gaseous Hf(OMe)4(SMe2), name: (dimethyl sulfide)tetramethoxohafnium by ωB97M-V//ωB97X-D3(BJ) -> proportion of S 3p character in the vertically ionised molecular orbital 49 %, proportion of O 2p character in the vertically ionised molecular orbital 33 %, proportion of H 1s character in the vertically ionised molecular orbital 11 %, root-mean-square (RMS) radius of the orbital from which the electron is removed in vertical ionization 2.4 angstrom